At the r²SCAN level, NaZnF$_{3}$ (sodium zinc fluoride) (R3c) (remark: doubtful) shows a hole effective mass m$_{h}$* harmonically averaged over directions of 1.639 m_0. At the r2SCAN+rVV10 level, C$_{5}$H$_{12}$Cl$_{2}$N$_{2}$Pd (P2$_{1}$2$_{1}$2$_{1}$) (at 3 GPa) (remark: doubtful) shows a hole effective mass m$_{h}$* harmonically averaged over directions of 4.570 m_0.